{"formula": "rhombohedral TiSiC2", "sg": "R3m", "case": "ε_[1-100] = +2%, uniaxial", "xc": "DFT-PBEsol", "compression modulus [GPa]": 182}
{"formula": "B2 AuMg", "sg": "Pm-3m", "case": "ε_[001] = -0.8%, uniaxial", "xc": "DFT-PBEsol", "density [g/cm^3]": 10.61, "mean NN distance [Å]": 2.823, "shortest Mg–neighbor distance in the first coordination shell [Å]": 2.823, "d_max from Mg to its first coordination shell [Å]": 2.823, "mean strain normal to the load axis [%]": 0.451}
{"formula": "trigonal AlBN2", "sg": "P3m1", "case": "ε_biax = +2.4% in the (10-10) plane", "xc": "GW (G₀W₀@PBE)", "computed energy gap [eV]": 5.11}
{"formula": "tetragonal Ge3Si", "sg": "P-4m2", "case": "ε_biax = +3% in the (001) plane", "xc": "DFT-r2SCAN", "unit cell dimension a [Å]": 4.087, "lattice constant c [Å]": 5.482, "density [g/cm^3]": 4.461, "mean NN distance [Å]": 2.451, "shortest Ge–neighbor distance in the first coordination shell [Å]": 2.442, "d_max from Ge to its first coordination shell [Å]": 2.479}